Simulation summary

IrPdTi$_{2}$ in P4/mmm by r2SCAN => N(E$_{F}$) including spin-orbit coupling 0.86 per eV per atom